DFT results

Within HSE06-D3(BJ)//r2SCAN+rVV10, the reaction GeCl2(g) → GeCl2* (addition to dangling bonds; the Ge atom bridges the two sites) at the two atoms of one dimer (bare Si and bare Si) on otherwise H-terminated Si(001)-(2×1) (2.36 nm² supercell) (remark: r2SCAN+rVV10 missed its lab check on barriers; a barrierless path may exist; a lower path may exist) is found to have an energy barrier measured from the adsorbed state of 1.44 eV, a TS energy vs. separated reactants of -1.04 eV and a reverse barrier of 0.92 eV.

The etch step (*O)3Si(OH) + HF(g) + HF(g) → (*O)2SiF(OH) + *OH + HF(g) (HF breaking the Si-O back bond, with a second HF as the proton's relay) on amorphous SiO2 with 4.1 OH per nm² (at a site where one Si atom starts bonded to O at 1.59, O at 1.61, O at 1.64, O at 1.65 Å, 1.45 nm² cell) was studied in ωB97M-V//r2SCAN+rVV10 (remark: r2SCAN+rVV10 missed its lab check on barriers; one patch of a glass that a learned potential made; one site of one small amorphous model; the saddle covers only part of the step; the surface is metastable, as it has a lower form), where its energy barrier from the adsorbed state equals 1.16 eV, its ETS relative to the separated reactants equals 0.03 eV and its reverse barrier height referenced to the adsorbed products equals 0.49 eV.